DFT results

## Sn2SiGe2 [R3m], at 6 GPa
HSE results
theoretical band gap Eg: 0.0 eV

## La2CuNiSb2 (lanthanum copper nickel antimonide) [#187]
HSE results
theoretical band gap Eg: 0.0 eV

## Ta-Mo compound Ta3Mo [#10]
PBEsol+DMFT results
theoretical band gap Eg: 0.0 eV

## Ga4As3Sb [P-4m2], on the lattice of In4As3Sb
DFT-LDA results
theoretical band gap Eg: 0.0 eV
expt.: GaAs0.75Sb0.25 (alloy, F-43m): band gap = 1.08 eV (film, 300 K, photoemission)

## RbAuS2 (rubidium gold sulfide) [#47], on the lattice of KAuS2
MGGAC results
theoretical band gap Eg: 0.9 eV

## TaNi5 [P-62m]
r2SCAN+SOC results
theoretical band gap Eg: 0.0 eV

## Pt-Zn compound PtZn2 [#139]
HSE results
theoretical band gap Eg: 0.0 eV

## CdZnSi2SbP3 [#1]
HSE results
theoretical band gap Eg: 1.6 eV

## Ti3TaCN3 [#123]
GGA-PBEsol results
theoretical band gap Eg: 0.0 eV

## Mo-Cu compound MoCu4 [#166]
AM05 results
theoretical band gap Eg: 0.0 eV

## Ga5Al2P3Sb4 [R3m], +1.5% biaxial strain in the (0001) plane
r²SCAN results
theoretical band gap Eg: 0.0 eV

## Cu4Ta3NbO12 [C2]
GGA-PBEsol results
theoretical band gap Eg: 1.4 eV

## HgCd4Se4Te [#44], on the lattice of HgZn4Se4Te
LAK results
theoretical band gap Eg: 1.2 eV

## PbSn4SeTe4 [I4/mmm]
LDA (VWN) results
theoretical band gap Eg: 0.0 eV

## Cu2ZnSnSe4 [P-42m]
mBEEF results
theoretical band gap Eg: 0.0 eV
expt.: Cu2ZnSnSe4 (I-4): band gap = 1.0 eV (direct)

## Mo3Ru2Ni [P-6m2]
HSE results
theoretical band gap Eg: 0.0 eV